Calculated properties

Compound & Case & Theory & Thermoelectric power (TEP) at 900 K with doping of 1e+18 per cubic centimetre [μV/K] & Thermoelectric power (TEP) at 900 K with doping of 1e+19 per cubic centimetre [μV/K] & Thermoelectric power (TEP) at 900 K with doping of 1e+20 per cubic centimetre [μV/K] \\
\hline
β-TeO3 & mobile electrons & HSE06+SOC & -558 & -361 & -177 \\